{"compound": "Li migration along the Σ5 (210)[001] symmetric tilt grain boundary in fcc Rh", "method": "RPBE", "remark": "the same calculation in r2SCAN missed its lab check", "migration barrier of the Li_Rh–V_Rh complex in the [001] direction [eV]": 1.19, "migration barrier of the Li_Rh–V_Rh complex in the [1-20] direction [eV]": 1.53, "activation energy for migration of the Li interstitial or interstitialcy along [001] [eV]": 1.28, "activation energy for migration of the Li interstitial or interstitialcy along [1-20] [eV]": 1.68}